Computed values

When the decomposition of CH₃OH* to CH₂OH* + H* over Ru(101̄5) in the presence of coadsorbed cyclopentadienyl (Cp) at 1.8 nm⁻² (slab cell with a surface area of 1.69 nm²) is calculated with harmonic transition-state theory on RPBE//rev-vdW-DF2 (remark: the barrier may be too high, as the path starts above the reactants' lowest state), the log10 of the rate constant of the forward reaction in s⁻¹ at 200 °C is 5.3, the log10 of the rate constant of the forward reaction in s⁻¹ at 300 °C is 6.4, the log10 of the rate constant of the forward reaction in s⁻¹ at 400 °C is 7.2 and the log₁₀(k_−1/s⁻¹), reverse step, per site with θ = 1 for each reacting adsorbate, T = 300 °C is 3.8.
We ran r2SCAN on HSE06 geometries on the sodium–germanium complex (Naᵢ–Ge_Si) in alpha-quartz SiO₂ (P3₂21) (charge 0, spin 1/2, about C1 symmetry, nucleus: O with 1 Si at 1.59 Å and 1 Ge at 1.82 Å, 1.82 Å from the atom with the most spin) (remark: this charge is never the stable one; the sign means little, as η is near 1) and found that its ¹⁷O NQCC is -4.26 MHz.
When an extra Mo atom in densified amorphous SiO2 (charge +2, Fermi level at mid-gap, mean over cells' lowest sites) is calculated with DD-PBE0 on r2SCAN geometries (remark: not checked against measurements; the glass is a bond-switching model), the insertion energy relative to an isolated Mo atom is -1.75 eV.
We ran r2SCAN with half a core hole on an O atom (neighbours In at 2.08 Å (which has 5 O), In at 2.12 Å (3 O), In at 2.15 Å (6 O); 2.79 Å from the defect) at an O vacancy (charge 0; the missing O was bonded to 3 In; nearest metals In at 1.8 Å, In at 2.0 Å, In at 2.6 Å, In at 3.5 Å and In at 3.8 Å) in amorphous In₂O₃ (remark: such values missed their lab check; a learned potential made the glass; the structure isn't a minimum in HSE06) and found that its oxygen K-edge absorption threshold shift ΔE relative to the same atom in the absence of the defect is -0.52 eV and its O K-edge NEXAFS centroid shift referenced to the same atom without the defect is 0.02 eV.